Computed values

## aqueous oxidation of the Si-Si bond of SiF3-SiH2CH3 (a cluster model of carbon-doped silicon) by H2O2, 3 further explicit waters, etchant at 1 mol/L, multistep oxidation
ωB97M-V/SMD//B3LYP-D4 results
remark: this method missed its lab check; the change with temperature is unreliable
Gibbs energy barrier at 80 °C (largest rise from the reactants or any minimum reached first): 82.5 kJ/mol
log10 of the Eyring rate per bond in s⁻¹ (80 °C, 1 mol/L of etchant): 0.7

## the aqueous cleavage of the In-O bond of InF2(H2O)-OIn(OH)2(H2O) (a cluster model of In2O3) by water, 3 further explicit waters, in pure water, hydrolysis
ωB97M-V/SMD//B3LYP-D4 results
remark: this method missed its lab check; the change with temperature is unreliable; the metal has fewer neighbors than in many solids, so may react far more easily than its film; the metal may hold too few waters; ωB97M-V's barriers on metals are below measured ones; forms with a further bridge, which can be much lower, were left out
Gibbs energy barrier at 80 °C (largest rise from the reactants or any minimum reached first): 46.4 kJ/mol
log10 of the Eyring rate per bond in s⁻¹ (80 °C, in pure water): 6.0
Gibbs energy barrier at 160 °C (largest rise from the reactants or any minimum reached first): 48.4 kJ/mol
log10 of the Eyring rate per bond in s⁻¹ (160 °C, in pure water): 7.1

## Si-H bond of SiF<sub>3</sub>-H cleaved by HF with H<sub>3</sub>O⁺ in water, 3 further explicit waters, etchant at 1 mol/L, its parts already together, associative path
ωB97M-V/SMD//B3LYP-D4 results
remark: this method missed its lab check; the change with temperature is unreliable
Gibbs energy barrier at 80 °C (largest rise from the reactants or any minimum reached first): 81.8 kJ/mol
log10 of the Eyring rate per bond in s⁻¹ (80 °C, 1 mol/L of preassociated etchant): 0.8

## wet-chemical oxidation of the germanium–silicon bond in Ge(OH)<sub>3</sub>–SiH<sub>3</sub> (SiGe cluster model) by aqueous peracetic acid, 3 further explicit waters, etchant at 1 mol/L, multistep oxidation
ωB97M-V/SMD//B3LYP-D4 results
remark: this method missed its lab check; the change with temperature is unreliable; ωB97M-V's barriers for Ge and SiGe are far above those from measured etch rates
Gibbs energy barrier at 80 °C (largest rise from the reactants or any minimum reached first): 77.7 kJ/mol
log10 of the Eyring rate per bond in s⁻¹ (80 °C, 1 mol/L of etchant): 1.4

## Ga(OH)<sub>2</sub>(H<sub>2</sub>O)-OGa(OH)<sub>2</sub>(H<sub>2</sub>O) + 2 HF reaction (aqueous, Ga-O cleavage, Ga<sub>2</sub>O<sub>3</sub> cluster model), 3 further explicit waters, etchant at 1 mol/L, its parts already together, a path on which the metal first binds the new group
ωB97M-V/SMD//B3LYP-D4 results
remark: this method missed its lab check; the change with temperature is unreliable; the metal has fewer neighbors than in many solids, so may react far more easily than its film; the metal may hold too few waters; ωB97M-V's barriers on metals are below measured ones; forms with a further bridge, which can be much lower, were left out
Gibbs energy barrier at 80 °C (largest rise from the reactants or any minimum reached first): 39.7 kJ/mol
log10 of the Eyring rate per bond in s⁻¹ (80 °C, 1 mol/L of preassociated etchant): 7.0

## oxidation of Si(SiH<sub>3</sub>)<sub>3</sub>-SiH<sub>3</sub> (a cluster analogue of silicon) at its Si-Si linkage by H<sub>2</sub>O<sub>2</sub> plus NH<sub>3</sub> in aqueous media, 3 further explicit waters, etchant at 1 mol/L, its parts already together, multistep oxidation
ωB97M-V/SMD//B3LYP-D4 results
remark: this method missed its lab check; the change with temperature is unreliable
Gibbs energy barrier at 80 °C (largest rise from the reactants or any minimum reached first): 86.6 kJ/mol
log10 of the Eyring rate per bond in s⁻¹ (80 °C, 1 mol/L of preassociated etchant): 0.1

## breaking of the Y-O bond in a cluster model of Y<sub>2</sub>O<sub>3</sub>, YCl<sub>2</sub>(H<sub>2</sub>O)-OY(OH)<sub>2</sub>(H<sub>2</sub>O), by HF with H<sub>3</sub>O⁺ participation in the aqueous phase, 3 further explicit waters, etchant at 1 mol/L, its parts already together, a path on which the metal first binds the new group
ωB97M-V/SMD//B3LYP-D4 results
remark: this method missed its lab check; the change with temperature is unreliable; the metal has fewer neighbors than in many solids, so may react far more easily than its film; the metal may hold too few waters; ωB97M-V's barriers on metals are below measured ones; forms with a further bridge, which can be much lower, were left out
Gibbs energy barrier at 80 °C (largest rise from the reactants or any minimum reached first): 35.1 kJ/mol
log10 of the Eyring rate per bond in s⁻¹ (80 °C, 1 mol/L of preassociated etchant): 7.7

## aqueous cleavage of the Si-C bond of the corner unit SiH-CH<sub>2</sub> of the Si<sub>4</sub>(CH<sub>2</sub>)<sub>6</sub> cage, H-terminated at its other corners (cluster model of SiC), by OH⁻, 3 further explicit waters, etchant at 1 mol/L, direct path with no adduct
ωB97M-V/SMD//B3LYP-D4 results
remark: this method missed its lab check; the change with temperature is unreliable
Gibbs energy barrier at 80 °C (largest rise from the reactants or any minimum reached first): 139.9 kJ/mol
log10 of the Eyring rate per bond in s⁻¹ (80 °C, 1 mol/L of etchant): -7.8